Compound  System  Theory  Remark  Result
P + Kr system (two neutral atoms in free space)  lowest-energy state found, separate α and β spatial orbitals  scalar-relativistic r²SCAN  -  difference between the numbers of majority- and minority-spin electrons at 1.8 Å 1; difference between the numbers of majority- and minority-spin electrons at 2 Å 1; difference between the numbers of majority- and minority-spin electrons at 2.2 Å 1; difference between the numbers of majority- and minority-spin electrons at 2.4 Å 3; difference between the numbers of majority- and minority-spin electrons at 2.6 Å 3; difference between the numbers of majority- and minority-spin electrons at 2.8 Å 3
Cu + Pb system (two neutral atoms in free space)  lowest-energy state found, separate α and β spatial orbitals  scalar-relativistic LDA  unlike r2SCAN's  difference between the numbers of majority- and minority-spin electrons at 1.5 Å 1